DFT results

Calculations on the As-on-Si defect in atomic layer 4 (site 4, next to 4 Si atoms) of the Si/amorphous Ti₀.₅₀Si₀.₅₀ junction, sample 14 with HSE06 (VASP, unrelaxed, k points: 2) yield a segregation energy relative to the bulk of -0.31 eV and an n-SBH change of -0.610 eV.